When Tl2TeI6 (space group P21/c) is calculated with r²SCAN+rVV10, the number of 5p electrons per iodine atom in filled states is 5.2 and the mean energy of the filled iodine 5p states measured from the valence band edge is -1.46 eV. We ran r2SCAN on Pd12Ti3Sc (space group P4/mmm) and found that its number of 3d electrons per scandium atom in filled states is 1.7, its normalized first moment of the occupied Sc 3d projected density of states about EF is -2.79 eV, its number of 3d electrons per titanium atom in filled states is 2.6, its normalized first moment of the occupied Ti 3d projected density of states about EF is -2.69 eV, its number of 4d electrons per palladium atom in filled states is 9.3 and its normalized first moment of the occupied Pd 4d projected density of states about EF is -3.26 eV. When Ni3Cr2Sb(PO4)6 (space group R3) is calculated with r²SCAN+U, the number of 3d electrons per nickel atom in filled states is 8.1, the normalized first moment of the occupied Ni 3d projected density of states about EF is -2.43 eV, the number of 3d electrons per chromium atom in filled states is 4.0, the normalized first moment of the occupied Cr 3d projected density of states about EF is -2.96 eV, the number of 5s electrons per antimony atom in filled states is 0.7 and the normalized first moment of the occupied Sb 5s projected density of states about EF is -10.75 eV. We ran r2SCAN on NaSrB5O9 (space group P21/c) and found that its number of 2p electrons per boron atom in filled states is 1.1, its mean energy of the filled boron 2p states measured from the valence band edge is -4.91 eV, its number of 2p electrons per oxygen atom in filled states is 5.0 and its mean energy of the filled oxygen 2p states measured from the valence band edge is -2.84 eV. When UCs2S2F2 (space group C2/m) is calculated with r²SCAN+rVV10, the number of 5p electrons per cesium atom in filled states is 5.9, the mean energy of the filled cesium 5p states measured from the valence band edge is -8.81 eV, the number of 6d electrons per uranium atom in filled states is 1.7, the mean energy of the filled uranium 6d states measured from the valence band edge is -3.90 eV, the number of 5f electrons per uranium atom in filled states is 2.8 and the mean energy of the filled uranium 5f states measured from the valence band edge is -0.84 eV. When K6Ge2O7 (space group P21/c) is calculated with r2SCAN, the number of 3p electrons per potassium atom in filled states is 6.0, the mean energy of the filled potassium 3p states measured from the valence band edge is -12.01 eV, the number of 4s electrons per germanium atom in filled states is 0.6, the mean energy of the filled germanium 4s states measured from the valence band edge is -5.99 eV, the number of 4p electrons per germanium atom in filled states is 1.0 and the mean energy of the filled germanium 4p states measured from the valence band edge is -2.85 eV. We ran r2SCAN on PtIr6Rh (space group P4/mmm) and found that its number of 4d electrons per rhodium atom in filled states is 8.1, its normalized first moment of the occupied Rh 4d projected density of states about EF is -3.72 eV, its number of 5d electrons per iridium atom in filled states is 7.8, its normalized first moment of the occupied Ir 5d projected density of states about EF is -3.77 eV, its number of 5d electrons per platinum atom in filled states is 8.8 and its normalized first moment of the occupied Pt 5d projected density of states about EF is -4.60 eV. When C2H10O3S (space group P21/c) is calculated with r²SCAN+rVV10, the number of 3p electrons per sulfur atom in filled states is 2.7 and the mean energy of the filled sulfur 3p states measured from the valence band edge is -4.14 eV. We ran r2SCAN on AcCeSbO2 (space group I4mm) and found that its number of 5f electrons per actinium atom in filled states is 0.4, its normalized first moment of the occupied Ac 5f projected density of states about EF is -3.46 eV, its number of 5s electrons per antimony atom in filled states is 1.6, its normalized first moment of the occupied Sb 5s projected density of states about EF is -8.61 eV, its number of 5p electrons per antimony atom in filled states is 3.6 and its normalized first moment of the occupied Sb 5p projected density of states about EF is -1.60 eV. When C4H5CoN9 (space group P21/c) is calculated with r²SCAN+rVV10, the number of 3d electrons per cobalt atom in filled states is 7.3, the mean energy of the filled cobalt 3d states measured from the valence band edge is -1.91 eV, the number of 2p electrons per carbon atom in filled states is 2.3, the mean energy of the filled carbon 2p states measured from the valence band edge is -5.96 eV, the number of 2p electrons per nitrogen atom in filled states is 3.3 and the mean energy of the filled nitrogen 2p states measured from the valence band edge is -5.33 eV. When HoDy2Na3S6 (space group C2/m) is calculated with r2SCAN, the number of 5d electrons per dysprosium atom in filled states is 1.8, the number of 5d electrons per holmium atom in filled states is 1.8, the number of 3p electrons per sulfur atom in filled states is 4.9 and the mean energy of the filled sulfur 3p states measured from the valence band edge is -1.56 eV. When C11H15N5O6 (space group P21) is calculated with r²SCAN+rVV10, the number of 2p electrons per carbon atom in filled states is 2.5, the mean energy of the filled carbon 2p states measured from the valence band edge is -5.86 eV, the number of 1s electrons per hydrogen atom in filled states is 0.6, the mean energy of the filled hydrogen 1s states measured from the valence band edge is -6.49 eV, the number of 2p electrons per oxygen atom in filled states is 4.6 and the mean energy of the filled oxygen 2p states measured from the valence band edge is -4.31 eV.